{"compound": "Pt3Sb2", "space_group": "Ibam", "system": "(110) surface, 11.1 Å film", "method": "PET-MAD-S 1.6 (machine-learned potential)", "surface energy γ [J m⁻²]": 1.38}
{"compound": "MgTi2Rh3", "space_group": "P4/mmm", "system": "neutral boron at an interstitial site, pure-element reservoirs, 24-atom supercell", "method": "HSE06 hybrid DFT", "remark": "doubtful: it includes the strain energy of another functional's geometry", "E_form [eV]": 1.47}
{"compound": "(100) Co4Pt4Ni surface", "space_group": "I4/mmm", "system": "7.9 Å thick", "method": "DFT (PBEsol)", "density of states within about 0.2 eV of the Fermi energy [states/eV per atom]": 1.173, "spin polarization near the Fermi level [%]": -52.47, "largest single-site spin moment (m_max) [μ_B]": 2.030}
{"compound": "Cs5AuO2Se", "space_group": "P4/mmm", "system": "lead substitutional on gold, 1 of 4 replaced", "method": "DSH", "computed maximum gap around the Fermi energy [eV]": 2.160, "computed E_LUMO − E_HOMO [eV]": 2.160, "net μ_spin per cell [μ_B]": 1, "largest single-site spin moment (m_max) [μ_B]": 0.176}
{"compound": "Sc3Pd2In3", "space_group": "P-62m", "system": "aluminum substitutional on indium, 1 of 9 replaced", "method": "HSE06 hybrid DFT", "density of states within about 0.4 eV of the Fermi energy [states/eV per atom]": 0.466}
{"compound": "ZrNi2Si", "system": "(10-10) surface slab, thickness t ≈ 10 Å (ordered-cell indices), Pd substitution at the outermost Ni sites", "method": "r2SCAN meta-GGA", "work function Φ [eV]": 3.70}
{"compound": "(11-20) Ba2MgAu surface", "space_group": "R3m", "system": "19.0 Å thick", "method": "DFT (PBEsol)", "work function Φ [eV]": 2.78}
{"compound": "NiSeS", "space_group": "P213", "method": "r²SCAN+rVV10", "computed band gap [eV]": 0.00}
{"compound": "SiC2N4", "space_group": "Pn-3m", "system": "Ge substituting for N, 1 in 16", "method": "PBEsol+D3", "net μ_spin per cell [μ_B]": 1, "largest single-site spin moment (m_max) [μ_B]": 0.170}
{"compound": "HfZr3P4", "space_group": "P3m1", "system": "neutral phosphorus-site vacancy (site 2 of 4), 32-atom supercell", "method": "AM05", "density of states within about 0.4 eV of the Fermi energy [states/eV per atom]": 0.365}
{"compound": "(001) ZrTa8Nb2 surface", "space_group": "C2/m", "system": "21.4 Å thick", "method": "MVS", "work function Φ [eV]": 3.74}
{"compound": "(10-10) Y6GaAs2 surface", "space_group": "P-62m", "system": "13.6 Å thick", "method": "HSE06 hybrid DFT", "density of states within about 0.2 eV of the Fermi energy [states/eV per atom]": 0.659}
{"compound": "Y4CoAg", "space_group": "C2/c", "method": "HSE06 hybrid DFT", "computed band gap [eV]": 0.00}
{"compound": "Ge2Sn2SeSTe2", "space_group": "Pm", "method": "HSE06 hybrid DFT", "remark": "doubtful: the k-points may have missed a band edge, or a crossing of bands", "computed band gap [eV]": 0.37}
{"compound": "NdIrP", "space_group": "I41md", "method": "TM", "magnetic moment [μB per atom]": 1.05}
{"compound": "monoclinic AlNbO4", "space_group": "C2/m", "system": "(110) surface, 7.2 Å film", "method": "mTASK", "electron affinity (EA) [eV]": 2.15}